Re3Si (space group Fm-3m) by HSEsol => compression modulus 366 GPa